DFT results

| Formula | Space group | System | Functional | Strain along the (0001) plane normal [%] |
|---|---|---|---|---|
| AlB<sub>3</sub>N<sub>2</sub>P<sub>2</sub> | P3m1 | ε<sub>biax</sub> = -2.4% in the (0001) plane | r2SCAN+D3(BJ) | 0.065 |
| B<sub>5</sub>N<sub>4</sub>P | R3m | ε<sub>biax</sub> = -4.5% in the (0001) plane | GGA-PBE | 2.598 |
| Hf<sub>3</sub>TiN<sub>4</sub> | R-3m | ε<sub>biax</sub> = +1% in the (0001) plane | GGA-PBEsol | -0.858 |
| wurtzite SiC | - | ε<sub>biax</sub> = -0.75% in the (0001) plane | GGA-PBEsol | 0.160 |
| In<sub>4</sub>Al<sub>4</sub>P<sub>4</sub>Sb<sub>3</sub>As | R3m | ε<sub>biax</sub> = -1% in the (0001) plane | GGA-PBE | 0.531 |
| Na<sub>5</sub>Cl<sub>4</sub>Br | R-3m | ε<sub>biax</sub> = -1.2% in the (0001) plane | GGA-PBEsol | 1.056 |
| CrTi<sub>6</sub>C<sub>4</sub>Al | P-6m2 | ε<sub>biax</sub> = +1% in the (0001) plane | GGA-PBE | -0.478 |
| CuPt-type InGaAs<sub>2</sub> | - | ε<sub>biax</sub> = +2.4% in the (0001) plane | GGA-PBEsol | -1.291 |
| VWSSe<sub>3</sub> | P3m1 | ε<sub>biax</sub> = +1% in the (0001) plane | PBE+D3(BJ) | -0.360 |
| SnPt<sub>2</sub>S<sub>6</sub> | P-3m1 | ε<sub>biax</sub> = -1% in the (0001) plane | PBE+D3(BJ) | 1.485 |
| Hf<sub>3</sub>Zr<sub>2</sub>C<sub>2</sub>N<sub>3</sub> | R3m | ε<sub>biax</sub> = -0.8% in the (0001) plane | GGA-PBE | 0.507 |
| RuCo<sub>2</sub>Ni<sub>2</sub>Si<sub>10</sub> | R3m | ε<sub>biax</sub> = +1.2% in the (0001) plane | GGA-PBEsol | -1.146 |